First-principles data

ωB97M-V/SMD//B3LYP-D4 gives the second intermediate in the aqueous cleavage of the Sc-O bond of Sc(OH)2(H2O)-OSc(OH)2(H2O) (a cluster model of Sc2O3) by H2O2 (keeping its O-O bond) (3 further explicit waters, etchant at 1 mol/L, a path on which the metal first binds the new group; at this point: with the bond whole and a new group other than water on the metal) a Wiberg bond index of the Sc–O bond to the leaving group of 0.38, an IAO partial charge of the central Sc of 1.32 e and a leaving-oxygen IAO charge of -0.84 e.

ωB97M-V/SMD//B3LYP-D4 predicts that the transition state in the aqueous cleavage of the Sc-O bond of Sc(OH)2(H2O)-OSc(OH)2(H2O) (a cluster model of Sc2O3) by water (3 further explicit waters, in pure water, hydrolysis; at this point: Sc-O breaks) has a Wiberg bond index of the Sc–O bond to the leaving group of 0.08, an IAO partial charge of the central Sc of 1.40 e and a leaving-oxygen IAO charge of -0.88 e.

ωB97M-V/SMD//B3LYP-D4 gives the intermediate minimum on the reaction profile for Sc–O scission by the F⁻ anion in the water-solvated Sc2O3 model cluster ScF2(H2O)-OSc(OH)2(H2O) (3 further explicit waters, etchant at 1 mol/L, a path on which the metal first binds the new group; at this point: with the bond whole and a new group other than water on the metal) a Wiberg bond index of the Sc–O bond to the leaving group of 0.39, an IAO partial charge of the central Sc of 1.41 e and a leaving-oxygen IAO charge of -0.87 e.

ωB97M-V/SMD//B3LYP-D4 gives the first intermediate in the aqueous cleavage of the Sc-O bond of Sc(OH)F(H2O)-OSc(OH)2(H2O) (a cluster model of Sc2O3) by H3PO4 (3 further explicit waters, etchant at 1 mol/L, a path on which the metal first binds the new group; at this point: with the bond whole and a new group other than water on the metal) a Wiberg bond index of the Sc–O bond to the leaving group of 0.40, an IAO partial charge of the central Sc of 1.42 e and a leaving-oxygen IAO charge of -0.85 e.

ωB97M-V/SMD//B3LYP-D4 gives the transition state in the aqueous cleavage of the Sc-O bond of Sc(OH)2(H2O)-OSc(OH)2(H2O) (a cluster model of Sc2O3) by acid hydrolysis with H3O⁺ (3 further explicit waters, etchant at 1 mol/L, hydrolysis; at this point: Sc-O breaks) a Wiberg bond index of the Sc–O bond to the leaving group of 0.08, an IAO partial charge of the central Sc of 1.41 e and a leaving-oxygen IAO charge of -0.86 e.